Computed values

Sc5Ge2 (C2/c, no. 15) / r²SCAN / bulk modulus 75 GPa
KLi2P (Pmmn, no. 59) / HSE06 / calculated least direct gap 1.75 eV
CuTaO3 (C2/m, no. 12) / HSE06, of the electrons alone, at long wavelengths / birefringence 0.117 / refractive index 2.035
ordered Hf0.5Ti0.5N (R-3m, no. 166) / r²SCAN / formation energy -1.9 eV per atom
La2Te (Pnma, no. 62) / PBEsol / density 6.93 g/cm³ / energy above competing phases 72 meV/atom / states at Fermi level 1.10 per eV per atom
SnSi2O6 (C2/c) / Boltzmann equation in r2SCAN / share of the lattice thermal conductivity that is tunnelling between modes at 300 K by the Boltzmann equation in r2SCAN 2.44 % / ratio of the best direction's lattice thermal conductivity to the worst's at 300 K by the Boltzmann equation in r2SCAN 1.63 / lattice thermal conductivity in its worst direction at 300 K by the Boltzmann equation in r2SCAN 9.99 W/(m K) / mean width of the phonons, as a share of their frequency, at 300 K by the Boltzmann equation in r2SCAN 1.18 % / mean lattice thermal conductivity in r2SCAN at 300 K 12.8 W/(m K)
Sc2ZrCd (P4/mmm) / r²SCAN / ratio of the second-greatest to the greatest of the three principal plasma energies 1 / share of sunlight that a flat surface absorbs 42 % / transmittance of daylight through a film 10 nm thick 30 % / plasmonic quality −ε1/ε2 at 633 nm 0.13 / reflectance at 633 nm 53 % / contrast of the reflectance between polarisations at 633 nm 9 points
zircon-type ScPO4 (I41/amd), (100) surface / r2SCAN+rVV10 / surface energy 0.9 J/m²
B2 MnRh / r²SCAN (remark: the magnetic order is undecided) / largest atomic moment 3.89 μB / magnetisation 0.00 T / size of the spin polarisation at Fermi level 0.00 % / lead of parallel spins over the best other order -1 meV per magnetic atom; vs experiment: MnRh (tetragonal CuAu (L1_0) type, P4/mmm): ordered moment 2.3 μB (for Mn, 77 K, neutron diffraction)
RbTaS5 (P2_1/c, no. 14) / r2SCANh / static dielectric constant 8
BaSr3Mn4O12 (P-6m2) / r2SCAN+U (remark: without scattering by spins) / lattice thermal conductivity along a at 300 K by the Boltzmann equation in r2SCAN+U 2.84 W/(m K) / lattice thermal conductivity along b at 300 K by the Boltzmann equation in r2SCAN+U 2.84 W/(m K) / lattice thermal conductivity along c at 300 K by the Boltzmann equation in r2SCAN+U 3.69 W/(m K) / lattice thermal conductivity in its best direction at 300 K by the Boltzmann equation in r2SCAN+U 3.69 W/(m K) / mean lattice thermal conductivity with one isotope of each element at 300 K by the Boltzmann equation in r2SCAN+U 3.13 W/(m K)
antifluorite rubidium sulphide (Fm-3m, no. 225) / HSE06 / calculated least direct gap 3.30 eV